Simulation summary

Calculations on AgSn2Bi (P21/m, No. 11) with r2SCAN yield a density of states within about 0.2 eV of the Fermi level of 0.426 states/eV per atom.